r2SCAN+rVV10 gives monoclinic strontium gadolinium thorium arsenide (SrGd2ThAs4) (space group P2/c, no. 13) a density of 7.15 g/cm^3, a decomposition energy (negative if stable) of 25 meV atom⁻¹ and an atomization energy per atom of 5.30 eV/atom.
HSE06 gives orthorhombic Ba1 Ge2 N5 P1 (space group P212121, no. 19) a computed smallest direct gap of 3.83 eV.
phonons at Γ and the response to a field (r2SCAN+rVV10) predicts that delafossite AgAlO2 (space group R-3m) (temperature: 300, carriers: electrons, doping: 19) has a static dielectric constant ε_s (AMSET input) of 10.0 and an effective polar optical phonon energy of 56 meV.
HSEsol predicts that triclinic chromium niobium oxide (CrNbO4) (space group P-1, no. 2) has a volume per atom of 10.4 Å³/atom.